{"formula": "NpS8Ti4", "sg": "R-3m", "xc": "r²SCAN", "ΔEf [eV atom⁻¹]": -1.71}
{"formula": "Mo5Ta6Zn", "sg": "Immm", "xc": "r²SCAN", "ΔEf [eV atom⁻¹]": -0.15}